Simulation summary

MgLa$_{3}$Y$_{2}$ (P4/mmm) by MACE-MPA-0 (machine-learned potential) → volume per atom 33.9 Å3/atom
Sr$_{4}$SiGeO$_{8}$ (Pc) by HSE06 → volume per atom 14.6 Å3/atom
Zr$_{3}$Ru$_{2}$Si$_{4}$ (C2/m) by r²SCAN → volume per atom 16.4 Å3/atom
Cu$_{4}$As (I4/m) by PBEsol → volume per atom 12.3 Å3/atom